bare W(110), reaction [C3H7O]* + HfCp(NMe2)3 → NMe2* + [C3H7O]Hf(C5H5)(NMe2)2 (HfCp(NMe2)3 = (cyclopentadienyl)tris(dimethylamido)hafnium) at a full inhibitor layer of isopropanol (bound by iPrOH → C3H7O* + ½ H2; 4.0 per nm²), less one molecule per cell,, 1.48 nm² cell, gas at 10 Pa by transition-state theory on r2SCAN+rVV10 (remark: not checked against measurements; from a constrained structure, not a true saddle; the top may be a constrained point on the way into the layer; with estimated vibrations) → log₁₀ of the Arrhenius prefactor for the surface reaction starting from the adsorbed state, in s⁻¹, at 250 °C 8.2, base-10 logarithm of the unimolecular rate constant from the adsorbed state in s⁻¹ at 250 °C 0.3
bare Ru(0001) surface, reaction [C5H9O2]* + Hf(NMe2)4 → NMe2* + [C5H9O2]Hf(NMe2)3* (Hf(NMe2)4 = tetrakis(dimethylamido)hafnium) at a full inhibitor layer of pivalic acid (bound by tBuCOOH → C5H9O2* + ½ H2; 3.8 per nm²), less one molecule per cell,, supercell area 1.57 nm², p_gas = 10 Pa by transition-state theory on r2SCAN+rVV10 (remark: not checked against measurements; with estimated vibrations) → log₁₀ of the Arrhenius prefactor for the surface reaction starting from the adsorbed state, in s⁻¹, at 250 °C 8.6, base-10 logarithm of the unimolecular rate constant from the adsorbed state in s⁻¹ at 250 °C -8.1
methylated a-SiO2 (SiOCH model) with 2.8 Si-CH3 and 1.4 OH per nm², reaction OH* + BuCCH → C6H9* + H2O (BuCCH = 1-hexyne), supercell area 1.45 nm², p_gas = 10 Pa by transition-state theory on r2SCAN+rVV10 (remark: this method missed its lab check on sticking probabilities; one patch of a glass that a learned potential made; the slab may have a lower form; with estimated vibrations) → log₁₀ of the Arrhenius prefactor for the surface reaction starting from the adsorbed state, in s⁻¹, at 250 °C 12.0, base-10 logarithm of the unimolecular rate constant from the adsorbed state in s⁻¹ at 250 °C -9.5
OH-terminated amorphous Al2O3 (7.2 OH nm⁻²), reaction O-[C4H12NSi]* + MoF6 → O-MoF5* + [C4H12NSi]F at a full inhibitor layer of bis(dimethylamino)dimethylsilane (bound by SiMe2(NMe2)2 + H* → SiC4H12N* + C2H7N; 1.8 per nm²), less one molecule per cell,, supercell area 1.11 nm², p_gas = 10 Pa by transition-state theory on r2SCAN+rVV10 (remark: not checked against measurements; from a constrained structure, not a true saddle; one patch of a glass that a learned potential made; the slab has a lower form; with estimated vibrations) → log₁₀ of the Arrhenius prefactor for the surface reaction starting from the adsorbed state, in s⁻¹, at 400 °C 13.2, base-10 logarithm of the unimolecular rate constant from the adsorbed state in s⁻¹ at 400 °C 5.5
amorphous Si3N4 with 4.3 NH2 and 4.3 NH per nm², reaction [C5H7O2]* + Hf(OiPr)4 → OiPr* + [C5H7O2]Hf(OiPr)3 (Hf(OiPr)4 = tetraisopropoxohafnium) at a full inhibitor layer of acetylacetone (enol) (bound by Hacac + NH2* → C5H7O2* + NH3; 3.4 per nm²), 1.16 nm² cell, gas at 10 Pa by transition-state theory on r2SCAN+rVV10 (remark: not checked against measurements; crowded by its periodic images; from a constrained structure, not a true saddle; its edge-sharing tetrahedra may be unusually reactive; one patch of a glass that a learned potential made; the slab has a lower form; with estimated vibrations) → log₁₀ of the Arrhenius prefactor for the surface reaction starting from the adsorbed state, in s⁻¹, at 250 °C 13.1, base-10 logarithm of the unimolecular rate constant from the adsorbed state in s⁻¹ at 250 °C -41.0
clean TiN(100), reaction Mo(C6H6)2 → C12H11Mo* + H* (by C-H scission, on the surface's metal atoms) at a full inhibitor layer of butanethiol (bound by BuSH → C4H9S* + ½ H2; 5.6 per nm²), supercell area 1.78 nm², p_gas = 10 Pa by transition-state theory on r2SCAN+rVV10 (remark: not checked against measurements; from a constrained structure, not a true saddle; its electronic state is in doubt; the inhibitors move aside, over an unknown barrier; the reference layer relaxed to a lower form; with estimated vibrations) → log₁₀ of the Arrhenius prefactor for the surface reaction starting from the adsorbed state, in s⁻¹, at 250 °C 12.7, base-10 logarithm of the unimolecular rate constant from the adsorbed state in s⁻¹ at 250 °C -53.3